r²SCAN predicts that tetragonal CrAu₆Zn in #123 has a sizes of spin moments (with spin-orbit coupling, Cr) of 3.86 μB.
r2SCAN+rVV10 gives NaCuPuTeSe2 in P21/m a sizes of spin moments (with spin-orbit coupling, Pu) of 4.21 μB and a net spin moment (with spin-orbit coupling) of 4.13 μB per formula unit.
r²SCAN gives rhombohedral Pu(BH₄)₂ in #166 a sizes of spin moments (with spin-orbit coupling, Pu) of 4.84 μB and a net spin moment (with spin-orbit coupling) of 5.87 μB per formula unit.
r²SCAN predicts that orthorhombic LiGd₄AuO₈ in #65 has a sizes of spin moments (with spin-orbit coupling, Gd) of 6.83 μB.
r²SCAN gives LiPuCo2P2 in P-3m1 a sizes of spin moments (with spin-orbit coupling, Pu) of 4.40 μB.
r²SCAN predicts that Fr2RaAm2O7 in I4/mmm has a sizes of spin moments (with spin-orbit coupling, Am) of 3.60 μB.
r²SCAN gives tetragonal Np₂Pt₂In in #127 a sizes of spin moments (with spin-orbit coupling, Np) of 3.34 μB.
r2SCAN+rVV10 predicts that FrAmCl3 in I4/mcm has a sizes of spin moments (with spin-orbit coupling, Am) of 6.33 μB and a net spin moment (with spin-orbit coupling) of 6.86 μB per formula unit.
r²SCAN predicts that monoclinic TiAu₆Al in #12 has a sizes of spin moments (with spin-orbit coupling, Ti) of 0.30 μB.
r2SCAN+rVV10 gives triclinic RbCu₂OsCl₈ in #2 a sizes of spin moments (with spin-orbit coupling, Cu) of 0.31 μB and a sizes of spin moments (with spin-orbit coupling, Os) of 1.11 μB.
r²SCAN gives tetragonal La₂MnPd₃Sn₄ in #115 a sizes of spin moments (with spin-orbit coupling, Mn) of 4.06 μB.
r²SCAN predicts that hexagonal PuAgCd in #187 has a sizes of spin moments (with spin-orbit coupling, Pu) of 5.03 μB.
r²SCAN gives AcPaMoO6 in Pc a sizes of spin moments (with spin-orbit coupling, Mo) of 0.97 μB and a net spin moment (with spin-orbit coupling) of 1.99 μB per formula unit.
r2SCAN+U gives Rb4U3PuO12 in I4/mmm a sizes of spin moments (with spin-orbit coupling, Pu) of 3.41 μB.
r²SCAN gives YHfIn in P4/nmm a sizes of spin moments (with spin-orbit coupling, Hf) of 0.23 μB.
r²SCAN gives monoclinic LiAm(CO₃)₂ in #15 a sizes of spin moments (with spin-orbit coupling, Am) of 5.42 μB and a net spin moment (with spin-orbit coupling) of 5.83 μB per formula unit.